With PBE+D3(BJ), we obtain for MoTiS₂Te₂ (#187) ((0001) biaxial strain, ε = +0.75%) a relative change in the (0001) interplanar spacing of -0.452 %.

Calculations on GeSSe (P3m1) with r2SCAN+rVV10 yield an average electron effective mass of 0.35 m_0.